Computed values

The (103) surface of AgCuPr2 (space group P4/mmm) was studied in r2SCAN meta-GGA, where its surface energy σ equals 0.99 J m⁻².
Within GGA-PBEsol, CeIr2 (space group Fd-3m) is found to have a shear modulus G of 80 GPa and an elastic modulus of 214 GPa.
Ge3Hf3V2 (space group P6_3/mcm) was studied in r2SCAN meta-GGA, where its formation energy equals -0.69 eV per atom.
Within BEEF-vdW, on RPBE's structures, the (001) surface of Ca5Ag3 (space group I4/mcm) is found to have an O adsorption energy (BEEF-vdW) of -2.90 eV.
Within r2SCAN meta-GGA, Ti6Fe7Al17 (space group Fm-3m) is found to have a magnetization M of 0.06 μB/atom.
Ca2Ir3Mn (space group R-3m) was studied in r2SCAN meta-GGA, where its theoretical density equals 11.05 g/cm³, its energy above the lowest-energy combination of other phases equals -31 meV atom⁻¹, its E_coh per atom equals 5.29 eV per atom and its N(EF) equals 0.75 per eV per atom.
The (100) surface of Zr4PtAl (space group I422) was studied in r2SCAN meta-GGA, where its surface energy σ equals 1.94 J m⁻².
Within r2SCAN meta-GGA, Ir at infinite dilution in CGaZr2 (space group P6_3/mmc) is found to have a ΔH_sol(Ir) of 0.08 eV, an Ir solution enthalpy at saturation of 1.43 eV and a change in crystal volume on incorporating a single iridium impurity of -5.3 Å³.
Within r2SCAN+rVV10, the (20-1) surface of In4S2Se3 (space group C2/m) is found to have a surface energy σ of 0.30 J m⁻².
Within HSE06 hybrid DFT, Zn2SnSiN4 (space group Pc) (carriers: holes) is found to have a HSE06 hole effective mass along the lightest direction of 0.75 mₑ, a HSE06-calculated hole mass mh along the highest-mass direction of 1.55 mₑ, an assured hole DOS mass mdh calculated with the HSE06 hybrid functional of 0.94 mₑ, a HSE06 hole complexity factor of 1.0, an assured Nv*K* for holes (HSE06) of 1.0 and a minimum vertical separation between the two highest valence bands near the VBM (HSE06) of 0.07 eV.
ordered Cu2Cd0.5Zn0.5GeS4 (space group P-42m) was studied in HSE06 with spin-orbit coupling where it matters, at 300 K, where its density of states effective mass of holes calculated with the HSE06 hybrid functional equals 1.30 mₑ.
Within RPBE, the (20-1) surface of Ba4Mg (space group C2/m) is found to have a RPBE adsorption energy of N of -1.44 eV.